solid Ta(iPr-guan)(C5Me5)(NtBu) (crystalline molecular solid, P21/c symmetry, primitive-cell Z = 4) was studied in rev-vdW-DF2, where its density equals 1.491 g/cm³ and its lattice constant along the unique axis equals 14.978 Å. Within PBEsol, antimony atoms randomly occupying aluminum lattice sites in CuAl2 (copper dialuminide) (I4/mcm, #140) (11.9 defects per 100 lattice sites, i.e. 18% of the Al sublattice) (remark: not fully relaxed) is found to have a density of 5.38 g/cm³ and a volume change from the perfect crystal with as many sites (uncertain by 0.5 points or more) of 7.6 %. Within PBEsol, indium atoms randomly occupying silicon lattice sites in TiSi2 (titanium disilicide) (Fddd, #70) (2.9 defects per 100 lattice sites, i.e. 4% of the Si sublattice) is found to have a density of 4.37 g/cm³ and a volume change from the perfect crystal with as many sites (uncertain by 0.5 points or more) of 2.5 %. Titanium atoms randomly occupying tungsten lattice sites in WC (tungsten monocarbide) (P-6m2, #187) (2.9 defects per 100 lattice sites, i.e. 6% of the W sublattice) was studied in PBEsol, where its density equals 15.2 g/cm³ and its volume change from the perfect crystal with as many sites (uncertain by 0.5 points or more) equals 0.0 %.